Calculated properties

compound & symmetry & theory & result \\
\hline
cubic ZrSb & P2₁3, #198 & DFT-r2SCAN & crystal density 7.75 g/cm^3; energy relative to competing phases 9 meV atom⁻¹; cohesive energy 4.92 eV per atom; DOS at the Fermi level 0.44 per eV per atom \\
monoclinic Ag₂Ga₂Se₃S & C2, #5 & r2SCAN+rVV10 & crystal density 5.55 g/cm^3; energy relative to competing phases 1 meV atom⁻¹; cohesive energy 3.49 eV per atom \\
TaRhTe4 & Pmn21 & r2SCAN+D4 & crystal density 8.19 g/cm^3; energy relative to competing phases -19 meV atom⁻¹; DOS at the Fermi level 0.13 per eV per atom \\
rhombohedral Sr₃Pt₂ & R3̄, #148 & DFT-r2SCAN & crystal density 7.29 g/cm^3; energy relative to competing phases -13 meV atom⁻¹; cohesive energy 4.16 eV per atom; DOS at the Fermi level 0.39 per eV per atom \\
orthorhombic ZrTi₂Te & Cmcm, #63 & DFT-r2SCAN & crystal density 6.57 g/cm^3; energy relative to competing phases 4 meV atom⁻¹; cohesive energy 4.85 eV per atom; DOS at the Fermi level 0.59 per eV per atom \\
orthorhombic U₂Tc & Cmmm, #65 & r2SCAN+rVV10 & crystal density 17.20 g/cm^3; energy relative to competing phases 144 meV atom⁻¹; cohesive energy 6.18 eV per atom; DOS at the Fermi level 1.55 per eV per atom \\
trigonal SrFeIrO₆ & P312, #149 & DFT-r2SCAN & crystal density 6.07 g/cm^3; energy relative to competing phases 13 meV atom⁻¹; cohesive energy 4.99 eV per atom \\
FeGa31Sb24As8 & Cm & r2SCAN+rVV10 & crystal density 5.55 g/cm^3; energy relative to competing phases 35 meV atom⁻¹; cohesive energy 3.20 eV per atom; DOS at the Fermi level 0.00 per eV per atom \\